First-principles data

Formula  System  Theory  d(H_ads–Ir_surf), shortest [Å]
incoming H atom adsorbed on Ir(111) with 3.9 I per nm² already on the surface  surface cell area 1.03 nm²  rev-vdW-DF2  1.60